Relaxed structures from a DFT study of WF6 adsorbed on α-cristobalite SiO2(101) with 4.9 Cl per nm²

They can include metastable forms and reference structures, such as a clean host or a free molecule. Learned potentials proposed many of the starting structures, and made any amorphous part.

A slab (Cl8F6H8O56Si32W), relaxed in r2SCAN+rVV10 with the first 40 atoms held:
111
Lattice="12.8567 0 0 -2.0524 12.6918 0 0 0 30" pbc="T T F"
H 7.08 2.814 5
H 3.353 5.987 5
H -0.375 9.16 5
H 8.755 12.333 5
H 1.73 0.184 5.474
H 10.859 3.357 5.474
H 7.132 6.53 5.474
H 3.405 9.703 5.474
O 5.86 1.102 6.332
O 2.133 4.275 6.332
O 11.262 7.448 6.332
O 7.535 10.621 6.332
Si 6.589 2.542 6.355
Si 2.862 5.715 6.355
Si -0.866 8.888 6.355
Si 8.264 12.061 6.355
Si 2.254 0.294 6.843
O 9.267 0.518 6.773
Si 11.383 3.467 6.843
O 5.539 3.691 6.773
Si 7.656 6.64 6.843
O 1.812 6.864 6.773
Si 3.929 9.813 6.843
O 10.941 10.037 6.773
O 0 2.816 6.898
O 9.129 5.989 6.898
O 5.402 9.162 6.898
O 1.675 12.335 6.898
Si 5.232 0.017 7.345
O 2.383 1.84 7.29
Si 1.505 3.19 7.345
O 11.512 5.013 7.29
Si 10.634 6.363 7.345
O 7.785 8.186 7.29
Si 6.907 9.536 7.345
O 4.058 11.358 7.29
O 7.806 2.577 7.414
O 4.078 5.75 7.414
O 0.351 8.923 7.414
O 9.48 12.096 7.414
Si 9.104 1.718 7.843
Si 5.376 4.892 7.843
Si 1.649 8.064 7.843
Si 10.778 11.238 7.842
O 10.407 2.674 7.866
O 6.68 5.846 7.866
O 2.952 9.02 7.866
O -0.775 12.193 7.866
O 5.268 0.643 8.835
O 1.542 3.818 8.835
O 10.663 6.993 8.834
O 6.943 10.175 8.831
O 8.906 1.114 9.324
O 5.175 4.293 9.327
O 1.452 7.458 9.325
O 10.579 10.633 9.323
Si 4.771 0.394 10.348
Si 1.046 3.567 10.35
Si 10.173 6.74 10.349
Si 6.443 9.908 10.342
O 0.311 2.132 10.394
O 9.448 5.3 10.401
O 5.716 8.466 10.356
O 1.98 11.652 10.401
O 11.048 0.619 10.796
Si 9.571 1.274 10.788
O 3.734 1.557 10.765
O 7.318 3.795 10.789
Si 5.843 4.453 10.79
O 0.007 4.727 10.772
O 3.592 6.965 10.8
Si 2.118 7.624 10.79
O 9.13 7.892 10.78
O -0.139 10.135 10.794
Si -1.612 10.797 10.787
O 5.398 11.056 10.784
O 9.716 2.83 11.194
O 5.991 6.009 11.198
O 2.266 9.182 11.185
O -1.46 12.354 11.188
Si 12.532 0.979 11.321
Si 8.801 4.149 11.322
Si 5.08 7.332 11.306
Si 1.345 10.495 11.322
O 6.023 0.459 11.365
O 2.295 3.632 11.372
O 11.43 6.817 11.358
O 7.69 9.97 11.366
O 8.623 0.508 11.839
Si 3.578 2.767 11.828
O 4.898 3.688 11.846
Si -0.152 5.945 11.825
O 1.169 6.867 11.848
Si 8.974 9.112 11.832
O 10.291 10.04 11.84
Si 5.248 12.28 11.832
Cl 12.467 1.58 13.25
Cl 5.039 7.993 13.216
Cl 8.719 4.747 13.252
Cl 1.273 11.081 13.255
Cl 3.305 2.04 13.689
Cl -0.458 5.246 13.69
Cl 8.707 8.427 13.708
Cl 4.968 11.61 13.711
F 3.2 5.365 14.038
F 1.731 6.763 15.65
F 1.708 4.146 15.798
W 2.999 5.452 15.868
F 4.298 6.748 15.983
F 4.299 4.169 16.071
F 2.774 5.532 17.691

A slab (Cl8F6H8O56Si32W), relaxed in r2SCAN+rVV10 with the first 40 atoms held:
111
Lattice="12.8567 0 0 -2.0524 12.6918 0 0 0 30" pbc="T T F"
H 7.08 2.814 5
H 3.353 5.987 5
H -0.375 9.16 5
H 8.755 12.333 5
H 1.73 0.184 5.474
H 10.859 3.357 5.474
H 7.132 6.53 5.474
H 3.405 9.703 5.474
O 5.86 1.102 6.332
O 2.133 4.275 6.332
O 11.262 7.448 6.332
O 7.535 10.621 6.332
Si 6.589 2.542 6.355
Si 2.862 5.715 6.355
Si -0.866 8.888 6.355
Si 8.264 12.061 6.355
Si 2.254 0.294 6.843
O 9.267 0.518 6.773
Si 11.383 3.467 6.843
O 5.539 3.691 6.773
Si 7.656 6.64 6.843
O 1.812 6.864 6.773
Si 3.929 9.813 6.843
O 10.941 10.037 6.773
O 0 2.816 6.898
O 9.129 5.989 6.898
O 5.402 9.162 6.898
O 1.675 12.335 6.898
Si 5.232 0.017 7.345
O 2.383 1.84 7.29
Si 1.505 3.19 7.345
O 11.512 5.013 7.29
Si 10.634 6.363 7.345
O 7.785 8.186 7.29
Si 6.907 9.536 7.345
O 4.058 11.358 7.29
O 7.806 2.577 7.414
O 4.078 5.75 7.414
O 0.351 8.923 7.414
O 9.48 12.096 7.414
Si 9.103 1.718 7.843
Si 5.376 4.891 7.843
Si 1.649 8.065 7.842
Si 10.778 11.238 7.842
O 10.408 2.673 7.866
O 6.679 5.847 7.865
O 2.953 9.02 7.865
O -0.775 12.193 7.865
O 5.268 0.643 8.836
O 1.534 3.819 8.834
O 10.669 7.003 8.831
O 6.943 10.161 8.835
O 8.903 1.12 9.327
O 5.179 4.285 9.325
O 1.45 7.46 9.323
O 10.581 10.633 9.323
Si 1.043 3.567 10.35
Si 10.168 6.735 10.341
Si 6.444 9.912 10.348
Si 4.772 0.394 10.35
O 0.319 2.127 10.405
O 9.442 5.293 10.352
O 5.704 8.48 10.402
O 1.983 11.652 10.398
O 11.045 0.623 10.791
Si 9.569 1.28 10.791
O 3.735 1.556 10.772
O 7.318 3.792 10.8
Si 5.844 4.45 10.79
O 0 4.72 10.78
O 3.586 6.961 10.797
Si 2.114 7.624 10.787
O 9.123 7.882 10.784
O -0.136 10.137 10.797
Si -1.612 10.793 10.789
O 5.408 11.077 10.761
O 9.716 2.836 11.199
O 5.992 6.009 11.183
O 2.266 9.181 11.187
O -1.468 12.349 11.195
Si 12.527 0.976 11.325
Si 8.807 4.16 11.304
Si 5.07 7.321 11.323
Si 1.348 10.497 11.322
O 6.021 0.459 11.373
O 2.301 3.645 11.359
O 11.414 6.795 11.367
O 7.695 9.976 11.365
O 8.624 0.514 11.846
Si 3.575 2.772 11.825
O 4.896 3.694 11.849
Si -0.157 5.939 11.832
O 1.158 6.869 11.839
Si 8.973 9.107 11.832
O 10.296 10.026 11.837
Si 5.251 12.284 11.826
Cl 8.767 4.828 13.211
Cl 12.445 1.572 13.255
Cl 5 7.903 13.258
Cl 1.282 11.095 13.252
Cl 3.273 2.073 13.692
Cl -0.423 5.252 13.708
Cl 8.694 8.437 13.712
Cl 4.98 11.548 13.684
F 6.981 2.175 14.008
F 5.541 3.605 15.609
F 5.464 0.987 15.771
W 6.78 2.268 15.839
F 8.053 0.96 16.045
F 8.107 3.533 15.962
F 6.546 2.359 17.659

A slab (Cl8F6H8O56Si32W), relaxed in r2SCAN+rVV10 with the first 40 atoms held:
111
Lattice="12.8567 0 0 -2.0524 12.6918 0 0 0 30" pbc="T T F"
H 7.08 2.814 5
H 3.353 5.987 5
H -0.375 9.16 5
H 8.755 12.333 5
H 1.73 0.184 5.474
H 10.859 3.357 5.474
H 7.132 6.53 5.474
H 3.405 9.703 5.474
O 5.86 1.102 6.332
O 2.133 4.275 6.332
O 11.262 7.448 6.332
O 7.535 10.621 6.332
Si 6.589 2.542 6.355
Si 2.862 5.715 6.355
Si -0.866 8.888 6.355
Si 8.264 12.061 6.355
Si 2.254 0.294 6.843
O 9.267 0.518 6.773
Si 11.383 3.467 6.843
O 5.539 3.691 6.773
Si 7.656 6.64 6.843
O 1.812 6.864 6.773
Si 3.929 9.813 6.843
O 10.941 10.037 6.773
O 0 2.816 6.898
O 9.129 5.989 6.898
O 5.402 9.162 6.898
O 1.675 12.335 6.898
Si 5.232 0.017 7.345
O 2.383 1.84 7.29
Si 1.505 3.19 7.345
O 11.512 5.013 7.29
Si 10.634 6.363 7.345
O 7.785 8.186 7.29
Si 6.907 9.536 7.345
O 4.058 11.358 7.29
O 7.806 2.577 7.414
O 4.078 5.75 7.414
O 0.351 8.923 7.414
O 9.48 12.096 7.414
Si 9.104 1.719 7.846
Si 5.375 4.891 7.842
Si 1.649 8.064 7.843
Si 10.778 11.237 7.841
O 10.408 2.674 7.866
O 6.679 5.847 7.866
O 2.952 9.02 7.865
O -0.775 12.193 7.865
O 5.262 0.643 8.836
O 1.543 3.82 8.834
O 10.664 7.001 8.832
O 6.944 10.163 8.834
O 8.911 1.131 9.335
O 5.175 4.281 9.32
O 1.449 7.458 9.323
O 10.576 10.626 9.318
Si 1.052 3.549 10.347
O 9.464 5.266 10.35
Si 10.174 6.717 10.343
Si 6.449 9.896 10.345
Si 4.776 0.38 10.351
O 0.332 2.105 10.373
O 5.717 8.458 10.382
O 2.002 11.63 10.396
O 11.051 0.627 10.805
Si 9.571 1.272 10.806
O 3.731 1.527 10.792
O 7.321 3.784 10.783
Si 5.845 4.439 10.782
O 0.002 4.692 10.787
O 3.591 6.953 10.789
Si 2.115 7.609 10.788
O 9.122 7.851 10.804
O -0.131 10.125 10.775
Si -1.609 10.777 10.779
O 5.401 11.045 10.771
O 5.992 5.995 11.184
O 2.263 9.163 11.201
O -1.464 12.331 11.188
Si 12.545 0.967 11.313
O 9.699 2.82 11.253
Si 8.8 4.155 11.311
Si 5.076 7.311 11.312
Si 1.348 10.483 11.317
O 6.035 0.453 11.36
O 2.302 3.616 11.368
O 11.427 6.782 11.359
O 7.702 9.958 11.36
O 8.634 0.475 11.844
Si 3.582 2.752 11.837
O 4.902 3.675 11.838
Si -0.153 5.917 11.833
O 1.168 6.839 11.838
Si 8.977 9.091 11.836
O 10.305 10.003 11.828
Si 5.25 12.261 11.825
Cl 12.516 1.587 13.236
Cl 8.713 4.879 13.197
Cl 5.009 7.912 13.241
Cl 1.254 11.091 13.243
Cl 3.316 2.079 13.718
Cl -0.438 5.239 13.708
Cl 8.699 8.453 13.726
Cl 4.942 11.547 13.686
F 7.905 1.969 14.338
F 9.817 0.274 14.795
F 10.264 2.815 15.102
W 9.025 1.624 15.758
F 7.801 0.444 16.454
F 8.237 2.994 16.698
F 10.14 1.274 17.177

A slab (Cl8F6H8O56Si32W), relaxed in r2SCAN+rVV10 with the first 40 atoms held:
111
Lattice="12.8567 0 0 -2.0524 12.6918 0 0 0 30" pbc="T T F"
H 7.08 2.814 5
H 3.353 5.987 5
H -0.375 9.16 5
H 8.755 12.333 5
H 1.73 0.184 5.474
H 10.859 3.357 5.474
H 7.132 6.53 5.474
H 3.405 9.703 5.474
O 5.86 1.102 6.332
O 2.133 4.275 6.332
O 11.262 7.448 6.332
O 7.535 10.621 6.332
Si 6.589 2.542 6.355
Si 2.862 5.715 6.355
Si -0.866 8.888 6.355
Si 8.264 12.061 6.355
Si 2.254 0.294 6.843
O 9.267 0.518 6.773
Si 11.383 3.467 6.843
O 5.539 3.691 6.773
Si 7.656 6.64 6.843
O 1.812 6.864 6.773
Si 3.929 9.813 6.843
O 10.941 10.037 6.773
O 0 2.816 6.898
O 9.129 5.989 6.898
O 5.402 9.162 6.898
O 1.675 12.335 6.898
Si 5.232 0.017 7.345
O 2.383 1.84 7.29
Si 1.505 3.19 7.345
O 11.512 5.013 7.29
Si 10.634 6.363 7.345
O 7.785 8.186 7.29
Si 6.907 9.536 7.345
O 4.058 11.358 7.29
O 7.806 2.577 7.414
O 4.078 5.75 7.414
O 0.351 8.923 7.414
O 9.48 12.096 7.414
Si 9.103 1.718 7.843
Si 5.376 4.892 7.842
Si 1.649 8.065 7.842
Si 10.778 11.238 7.843
O 10.407 2.674 7.866
O 6.68 5.847 7.865
O 2.953 9.02 7.865
O -0.775 12.192 7.865
O 5.263 0.645 8.834
O 1.541 3.831 8.83
O 10.671 6.988 8.835
O 6.943 10.164 8.836
O 8.905 1.111 9.323
O 5.178 4.287 9.323
O 1.45 7.46 9.323
O 10.579 10.64 9.328
Si 1.042 3.563 10.341
Si 10.174 6.74 10.348
Si 4.773 0.392 10.35
O 0.317 2.12 10.352
O 9.434 5.308 10.402
O 5.714 8.476 10.395
Si 6.448 9.912 10.35
O 1.994 11.644 10.401
O 11.048 0.617 10.791
Si 9.573 1.277 10.785
O 3.73 1.544 10.781
O 7.317 3.788 10.795
Si 5.843 4.45 10.787
O -0.004 4.708 10.785
O 3.592 6.963 10.791
Si 2.116 7.619 10.787
O 9.139 7.905 10.762
O -0.137 10.141 10.793
Si -1.612 10.8 10.792
O 5.409 11.07 10.777
O 9.723 2.835 11.178
O 5.994 6.006 11.188
O 2.261 9.175 11.194
O -1.463 12.355 11.2
Si 12.534 0.986 11.3
Si 8.801 4.147 11.321
Si 5.076 7.323 11.319
Si 1.347 10.494 11.324
O 6.029 0.467 11.361
O 2.289 3.623 11.365
O 11.426 6.803 11.365
O 7.697 9.977 11.372
O 8.626 0.521 11.845
Si 3.573 2.764 11.832
O 4.889 3.692 11.84
Si -0.154 5.933 11.832
O 1.169 6.852 11.838
Si 8.979 9.111 11.828
O 10.298 10.038 11.848
Si 5.253 12.289 11.828
Cl 12.479 1.654 13.208
Cl 5.003 7.923 13.249
Cl 8.732 4.726 13.257
Cl 1.269 11.093 13.253
Cl 3.301 2.079 13.707
Cl -0.433 5.264 13.712
Cl 8.709 8.376 13.686
Cl 4.963 11.603 13.7
F 8.47 11.615 14.148
F 10.267 1.055 15.592
F 10.431 12.347 15.698
W 8.644 11.994 15.943
F 6.871 11.602 16.225
F 9.058 10.239 16.298
F 8.827 12.413 17.724
